## TaN [P-62m], Be solute, rich limits from the elemental reference phases or the onset of spontaneous vacancy formation, neglecting secondary compound phases
RPBE on r²SCAN geometries results
remark: the same calculation in r2SCAN missed its lab check; may not be converged with the cell's size; this route is in doubt
activation energy for Ta-vacancy-mediated diffusion at equilibrium under Ta-rich conditions, referenced to the most stable site: 6.07 eV
N-rich equilibrium activation enthalpy of diffusion via V_Ta, with its most stable site as the zero of energy: 4.10 eV